Computed values

According to RPBE, TiW3 (space group No. 71) (remark: −1.95 eV on another face) has an OH adsorption energy using the revised PBE functional of Hammer, Hansen and Nørskov of -1.246 eV.

According to RPBE, the (001) face of TiNbB2 (space group No. 38) (slab: large) has an OH adsorption energy using the revised PBE functional of Hammer, Hansen and Nørskov of -1.643 eV.

At the RPBE level, In3SbS2 (space group No. 71) (remark: +0.07 eV on another face) shows an OH adsorption energy using the revised PBE functional of Hammer, Hansen and Nørskov of 0.34 eV.

According to RPBE, the (11-3) face of YNi3Ge2 (space group No. 12) has an OH adsorption energy using the revised PBE functional of Hammer, Hansen and Nørskov of -0.79 eV, a ΔE_Cl (RPBE) of -1.58 eV and a ΔE(*Cl) − ΔE(*OH) (GGA-RPBE) of -0.787 eV.

According to RPBE, the (110) face of L21 Cu2ZrAl has an OH adsorption energy using the revised PBE functional of Hammer, Hansen and Nørskov of -1.41 eV, a ΔE_Cl (RPBE) of -2.06 eV and a ΔE(*Cl) − ΔE(*OH) (GGA-RPBE) of -0.647 eV.

At the RPBE level, the (011) face of nickel orthoborate (space group No. 58) shows an OH adsorption energy using the revised PBE functional of Hammer, Hansen and Nørskov of 0.87 eV.

At the RPBE level, the (10-10) surface of BaMg6Zn4 (space group P-6m2) shows an OH adsorption energy using the revised PBE functional of Hammer, Hansen and Nørskov of -1.48 eV, a ΔE_Cl (RPBE) of -2.48 eV and a ΔE(*Cl) − ΔE(*OH) (GGA-RPBE) of -0.997 eV.

According to RPBE, the (110) face of B2 cobalt aluminide has an OH adsorption energy using the revised PBE functional of Hammer, Hansen and Nørskov of -0.35 eV, a ΔE_Cl (RPBE) of -1.05 eV and a ΔE(*Cl) − ΔE(*OH) (GGA-RPBE) of -0.695 eV.

At the RPBE level, the (001) face of GdZrSb (space group No. 139) shows an OH adsorption energy using the revised PBE functional of Hammer, Hansen and Nørskov of -1.52 eV, an OOH adsorption energy using the revised PBE functional of Hammer, Hansen and Nørskov of 1.75 eV and a difference in adsorption energies ΔΔE_ads(OH − OOH) at the RPBE level of -3.274 eV.

According to RPBE, the (112) face of Cu4O3 (space group No. 141) (remark: relaxed again to a volume 9% larger than its try's) has an OH adsorption energy using the revised PBE functional of Hammer, Hansen and Nørskov of 0.10 eV and a ΔE(*O) − ΔE(*OH) (GGA-RPBE) of 1.78 eV.

According to RPBE, the (110) face of beta′-AgZn (remark: relaxed again to a volume 8% larger than its try's) has an OH adsorption energy using the revised PBE functional of Hammer, Hansen and Nørskov of 0.17 eV, a ΔE_Cl (RPBE) of -0.58 eV and a ΔE(*Cl) − ΔE(*OH) (GGA-RPBE) of -0.743 eV.

At the RPBE level, the (011) face of MnP-type iridium monosilicide shows an OH adsorption energy using the revised PBE functional of Hammer, Hansen and Nørskov of -0.99 eV.

At the RPBE level, the (0001) surface of InTaSe2 (space group P-6m2) (remark: relaxed again to a volume 9% larger than its try's) shows an OH adsorption energy using the revised PBE functional of Hammer, Hansen and Nørskov of 0.34 eV.

According to RPBE, the (311) face of Er2Pd5Au5 (space group No. 12) has an OH adsorption energy using the revised PBE functional of Hammer, Hansen and Nørskov of -0.62 eV.

According to RPBE, the (11-1) surface of Fe9Ir3B4 (space group Pm) has an OH adsorption energy using the revised PBE functional of Hammer, Hansen and Nørskov of -1.03 eV, an OOH adsorption energy using the revised PBE functional of Hammer, Hansen and Nørskov of 2.41 eV and a difference in adsorption energies ΔΔE_ads(OH − OOH) at the RPBE level of -3.438 eV.

According to RPBE, the (11-20) surface of NiAs-type PtBi (space group P63/mmc) has an OH adsorption energy using the revised PBE functional of Hammer, Hansen and Nørskov of 0.69 eV, an OOH adsorption energy using the revised PBE functional of Hammer, Hansen and Nørskov of 3.97 eV and a difference in adsorption energies ΔΔE_ads(OH − OOH) at the RPBE level of -3.276 eV.

According to RPBE, the (010) face of calcium iridate (space group No. 62) has an OH adsorption energy using the revised PBE functional of Hammer, Hansen and Nørskov of 0.32 eV, an OOH adsorption energy using the revised PBE functional of Hammer, Hansen and Nørskov of 3.28 eV and a difference in adsorption energies ΔΔE_ads(OH − OOH) at the RPBE level of -2.962 eV.

At the RPBE level, the (110) face of Ta4Nb3Pt (space group No. 123) (slab: large) shows an OH adsorption energy using the revised PBE functional of Hammer, Hansen and Nørskov of -1.65 eV.

According to RPBE, the (0001) surface of K2Ba2Pt (space group P-3m1) (slab: large) (remark: relaxed again to a volume 9% larger than its try's) has an OH adsorption energy using the revised PBE functional of Hammer, Hansen and Nørskov of -1.49 eV, an OOH adsorption energy using the revised PBE functional of Hammer, Hansen and Nørskov of 1.94 eV and a difference in adsorption energies ΔΔE_ads(OH − OOH) at the RPBE level of -3.433 eV.

At the RPBE level, the (111) face of Ca2Ir2O7 (space group No. 227) shows an OH adsorption energy using the revised PBE functional of Hammer, Hansen and Nørskov of 0.14 eV, an OOH adsorption energy using the revised PBE functional of Hammer, Hansen and Nørskov of 3.23 eV and a difference in adsorption energies ΔΔE_ads(OH − OOH) at the RPBE level of -3.093 eV.

According to RPBE, the (110) face of telluropalladinite (Pd9Te4) has an OH adsorption energy using the revised PBE functional of Hammer, Hansen and Nørskov of 0.98 eV, an OOH adsorption energy using the revised PBE functional of Hammer, Hansen and Nørskov of 4.45 eV and a difference in adsorption energies ΔΔE_ads(OH − OOH) at the RPBE level of -3.471 eV.

At the RPBE level, the (111) face of MgIr2B2 (space group No. 70) shows an OH adsorption energy using the revised PBE functional of Hammer, Hansen and Nørskov of -0.69 eV, an OOH adsorption energy using the revised PBE functional of Hammer, Hansen and Nørskov of 2.88 eV and a difference in adsorption energies ΔΔE_ads(OH − OOH) at the RPBE level of -3.571 eV.

At the RPBE level, TiIrSi (space group No. 62) (remark: −1.16 eV on another face) shows an OH adsorption energy using the revised PBE functional of Hammer, Hansen and Nørskov of -0.912 eV.

At the RPBE level, Y3Ni2Ga9 (space group No. 71) shows an OH adsorption energy using the revised PBE functional of Hammer, Hansen and Nørskov of -1.36 eV.